Simulation summary

| Compound | Space group | Case | Theory | Remark | Result | experimental value |
|---|---|---|---|---|---|---|
| orthorhombic silver telluride (Ag2Te) | P212121, #19 | - | HISS | - | calculated bandgap energy 0.62 eV | Ag2Te (P21/c): band gap = 0.06 eV |
| tetragonal Nb7Cu intermetallic | P4/mmm, #123 | in the unit cell of Nb7Au | HSE06 | - | minimum optical phonon frequency ω_min at the Γ point (imaginary modes negative) 75.13 cm⁻¹ | - |
| orthorhombic calcium tin oxide (Ca2SnO4) | Pbam, #55 | at 12 GPa | vdW-DF3-opt1 | - | calculated bandgap energy 3.16 eV | Ca2SnO4 (Pbam) at ambient pressure: band gap = 5.05 eV |
| monoclinic InSbS4 | P2/m, #10 | - | rVV10 | - | atomic volume 23.4 Å^3/atom | - |
| tetragonal hafnium titanium carbide (Hf2TiC3) | I4/mmm, #139 | in the unit cell of Hf2ZrC3 | PBEsol+DMFT | - | calculated bandgap energy 0.00 eV | - |
| tetragonal CdNa2GeSe4 | I-4, #82 | - | PBEsol | - | hole conductivity effective mass (directional harmonic mean) 0.470 mₑ; shear modulus (VRH average) 5.69 GPa; modulus of elasticity (Hill average) 15.82 GPa; elastic stiffness constant C11 49.66 GPa; elastic stiffness constant C12 23.76 GPa; elastic stiffness constant C13 24.95 GPa | - |
| tetragonal FeMn2CoAl2 intermetallic | I4/mmm, #139 | - | PBEsol | - | density of states N(E) averaged over approximately E_F ± 0.4 eV 0.878 states/eV per atom; electron spin polarization in an energy window around E_F 8.47 %; shear modulus (VRH average) 107.4 GPa; modulus of elasticity (Hill average) 269.1 GPa; highest Γ-point phonon frequency of the simulation cell 378.4 cm⁻¹; highest spin magnetic moment among all atomic sites 2.311 μB | - |
| trigonal Ti2HfSiC4 | P3m1, #156 | +1.6% biaxial strain parallel to (0001) | r2SCAN | without LO-TO splitting | highest Γ-point phonon frequency 819 cm⁻¹ | - |
| cubic PbSnCa6NF | F-43m, #216 | - | r2SCAN | without LO-TO splitting | highest Γ-point phonon frequency 430 cm⁻¹ | - |
| tetragonal AgCu intermetallic | P4/nmm, #129 | - | PBEsol | - | density of states N(E) averaged over approximately E_F ± 0.2 eV 0.278 states/eV per atom; shear modulus (VRH average) 41.52 GPa; modulus of elasticity (Hill average) 113.1 GPa; elastic stiffness constant C11 198.7 GPa; elastic stiffness constant C12 91.78 GPa; elastic stiffness constant C13 124.7 GPa | - |
| rhombohedral Ge2Si3C2 | R3m, #160 | at 4 GPa | PBEsol | - | density of states N(E) averaged over approximately E_F ± 0.4 eV 0.183 states/eV per atom | - |
| orthorhombic scandium tantalum boride (ScTaB4) | Immm, #71 | - | PBEsol | - | bulk modulus B 265 GPa | - |